Computed values

PBEsol+DMFT run on orthorhombic PbMn2BaGe [Cmcm] (remark: not the ground state) finished: largest lasting moment of a d shell in the paramagnet = 3.374 μB, largest instantaneous moment of a d shell = 3.551 μB
PBEsol+DMFT run on orthorhombic ZrV2N [Cmmm] finished: largest lasting moment of a d shell in the paramagnet = 0.288 μB, largest instantaneous moment of a d shell = 1.851 μB, mass enhancement of the quasiparticles = 1.290
PBEsol+DMFT run on tetragonal NiPdCaP2 [I-4m2] finished: largest lasting moment of a d shell in the paramagnet = 0.087 μB, largest instantaneous moment of a d shell = 0.972 μB, mass enhancement of the quasiparticles = 1.230
PBEsol+DMFT run on orthorhombic SnRu3Sc2 [Cmmm] finished: largest lasting moment of a d shell in the paramagnet = 0.112 μB, largest instantaneous moment of a d shell = 1.432 μB, mass enhancement of the quasiparticles = 1.132
PBEsol+DMFT run on orthorhombic PdNi2S4 [Cmmm], at 6 GPa finished: largest lasting moment of a d shell in the paramagnet = 0.221 μB, largest instantaneous moment of a d shell = 1.105 μB, mass enhancement of the quasiparticles = 1.409
PBEsol+DMFT run on Hf2Mo [I4/mmm], on the lattice of Ti2Mo finished: largest lasting moment of a d shell in the paramagnet = 0.150 μB, largest instantaneous moment of a d shell = 1.706 μB, mass enhancement of the quasiparticles = 1.051
PBEsol+DMFT run on orthorhombic NiCo4 [Immm] finished: largest lasting moment of a d shell in the paramagnet = 0.907 μB, largest instantaneous moment of a d shell = 1.651 μB, mass enhancement of the quasiparticles = 2.378
PBEsol+DMFT run on tetragonal CoCu2SiSe4 [I-42m] finished: largest lasting moment of a d shell in the paramagnet = 2.784 μB, largest instantaneous moment of a d shell = 2.840 μB
PBEsol+DMFT run on cubic InMn [Pm-3m] (remark: not the ground state) finished: largest lasting moment of a d shell in the paramagnet = 3.274 μB, largest instantaneous moment of a d shell = 3.457 μB
PBEsol+DMFT run on tetragonal Al3Rh2Mn [P4/mmm] finished: largest lasting moment of a d shell in the paramagnet = 2.434 μB, largest instantaneous moment of a d shell = 2.878 μB
PBEsol+DMFT run on tetragonal AgCuTi4 [P4/mmm], on the lattice of Ti4AuAg finished: largest lasting moment of a d shell in the paramagnet = 0.120 μB, largest instantaneous moment of a d shell = 1.691 μB, mass enhancement of the quasiparticles = 1.169
PBEsol+DMFT run on monoclinic SnTiS2Se2 [Pm] finished: largest lasting moment of a d shell in the paramagnet = 0.037 μB, largest instantaneous moment of a d shell = 1.435 μB, mass enhancement of the quasiparticles = 1.023
PBEsol+DMFT run on orthorhombic V2WTaS8 [Pmm2], +0.8% biaxial strain in the (010) plane finished: largest lasting moment of a d shell in the paramagnet = 0.828 μB, largest instantaneous moment of a d shell = 1.927 μB, mass enhancement of the quasiparticles = 1.558
PBEsol+DMFT run on NiAuSn2 [P-3m1] finished: largest lasting moment of a d shell in the paramagnet = 0.060 μB, largest instantaneous moment of a d shell = 0.950 μB, mass enhancement of the quasiparticles = 1.131
PBEsol+DMFT run on orthorhombic Mo2Nb2CN2 [Imm2] finished: largest lasting moment of a d shell in the paramagnet = 0.177 μB, largest instantaneous moment of a d shell = 1.734 μB, mass enhancement of the quasiparticles = 1.154
PBEsol+DMFT run on C40 vanadium disilicide [P6422] finished: largest lasting moment of a d shell in the paramagnet = 0.229 μB, largest instantaneous moment of a d shell = 1.832 μB, mass enhancement of the quasiparticles = 1.221
PBEsol+DMFT run on Ni5GeAs [P4/mmm] finished: largest lasting moment of a d shell in the paramagnet = 0.061 μB, largest instantaneous moment of a d shell = 0.996 μB, mass enhancement of the quasiparticles = 1.367
PBEsol+DMFT run on cubic CuNi7 [Fm-3m] finished: largest lasting moment of a d shell in the paramagnet = 0.324 μB, largest instantaneous moment of a d shell = 1.032 μB, mass enhancement of the quasiparticles = 2.285
PBEsol+DMFT run on MnAu7 [I4/mmm], on the lattice of MnPt7 finished: largest lasting moment of a d shell in the paramagnet = 3.727 μB, largest instantaneous moment of a d shell = 3.815 μB
PBEsol+DMFT run on rhombohedral ZrTiCN [R3m] finished: largest lasting moment of a d shell in the paramagnet = 0.056 μB, largest instantaneous moment of a d shell = 1.472 μB, mass enhancement of the quasiparticles = 1.078
PBEsol+DMFT run on trigonal Mo2WO8 [P-3m1], -3% biaxial strain in the (0001) plane finished: largest lasting moment of a d shell in the paramagnet = 0.082 μB, largest instantaneous moment of a d shell = 1.592 μB, mass enhancement of the quasiparticles = 1.074
PBEsol+DMFT run on tetragonal ZnPt2Rh [P4/mmm] finished: largest lasting moment of a d shell in the paramagnet = 0.099 μB, largest instantaneous moment of a d shell = 1.194 μB, mass enhancement of the quasiparticles = 1.083
PBEsol+DMFT run on D019 SnFe3 [P63/mmc], +3.6% shear strain between [11-20] and [0001] finished: largest lasting moment of a d shell in the paramagnet = 1.911 μB, largest instantaneous moment of a d shell = 2.394 μB
PBEsol+DMFT run on 1T-vanadium(IV) selenide, +4.5% shear strain between [1-100] and [11-20] finished: largest lasting moment of a d shell in the paramagnet = 0.637 μB, largest instantaneous moment of a d shell = 1.929 μB, mass enhancement of the quasiparticles = 1.624